compound & space group & case & functional & valence band maximum below the vacuum level [eV] & lab value \\
\hline
trigonal Ga$_3$Al$_3$As$_2$PSb$_3$ (10$\bar{1}$0) surface & P31m, no. 157 & 18.8 Å film & PBE+D3 & 4.4 & - \\
rh-In$_2$O$_3$ (10$\bar{1}$1) surface & - & 4.6 Å film & HSE06@PBE & 7.2 & In2O3 (Ia-3): ionisation energy 8.15 eV \\
CsGaS$_2$-mC16 (001) surface & - & 11.0 Å film & PBE+D3 & 5.2 & - \\
zinc-blende CdS & F-43m & (110) surface, 8.3 Å film & PBEsol & 6.0 & CdS (phase not stated): ionisation energy 6.7 eV (single crystal, (110) face, 1x1 surface) \\
2H-SiC (10$\bar{1}$0) surface & - & 10.7 Å film, hydrogen-capped & PBE & 5.0 & - \\
cubic SrB$_6$ (311) surface & Pm$\bar{3}$m, no. 221 & 3.8 Å film & HSE06 & 3.9 & - \\
tetragonal SnGeSeTe (110) surface & P4mm, no. 99 & 5.9 Å film & PBE & 4.2 & - \\
monoclinic ordered Sn$_{0.5}$Ge$_{0.5}$Se$_2$ & C2/m, no. 12 & 2D slab, 1 layer & r²SCAN+rVV10 & 6.0 & - \\